Computed values

Formula	Space group	System	Method	Result
CrSnO₂	R3̄m, no. 166	neutral missing tin atom (VSn), 28-atom cell	PBEsol	electronic density of states near the Fermi level (within about 0.4 eV) 0.361 states/eV per atom; spin polarisation in the vicinity of the Fermi level 69.42 %; net spin magnetization integrated over the cell 19.9 Bohr magnetons; maximum spin magnetic moment on a single atom 2.533 Bohr magnetons
AuCoS₂	P2/c, no. 13	(010) surface, 13.2 Å film	r2SCAN	vacuum work function 5.10 eV
KZn₄P₃	R3̄m, no. 166	(112̄0) surface, 4.0 Å film	r2SCAN	surface formation energy 0.50 J/m^2
HfSn₂S₂Se₄	-	neutral missing selenium atom (VSe) (next to 2 Hf and 1 Sn) in a sheet, 27-atom cell	r2SCAN	ionization potential (IP) 5.97 eV